Computed values

crystal; system; method; minimum N–Ir separation [Å]; Bader charge of the N solute [e]; GB expansion along the plane normal, referenced to the clean GB [Å]
N at the Σ5 (210)[001] symmetric tilt grain boundary in fcc Ir; interstitial, 6.05 solute atoms per nm²; r2SCAN meta-GGA; 1.94; -0.87; 0.16